First-principles data

| compound | space group | system | functional | e²qQ/h for ⁶⁹Ga [MHz] | η | net spin within the atom's Voronoi cell [electrons] | net s-electron spin within the atom's projector augmented-wave sphere [electrons] | spin-up minus spin-down p occupation in the atom's PAW sphere [electrons] | d-orbital spin population in the atom's PAW sphere [electrons] |
|---|---|---|---|---|---|---|---|---|---|
| wurtzite GaN | P63mc | Mn on Ga's site next to interstitial F, charge -1, spin 2, about Cs symmetry, nucleus: Ga with 4 N at 1.94 to 1.95 Å, 3.19 Å from the atom with the most spin, mean of 2 alike | HSE06 | 2.30 | 0.75 | 0.008 | 0.004 | 0.005 | 0.001 |